According to hybrid DFT (HSE06), the K interstitial in cubic diamond (C) has a closest potassium–carbon distance, charge state +1 of 1.82 angstrom and a closest potassium–carbon distance, charge state 0 of 1.82 angstrom.